PBE+D3(BJ) predicts that NaI3 (space group I4/mmm) has an atomic volume of 37.4 Å3/atom.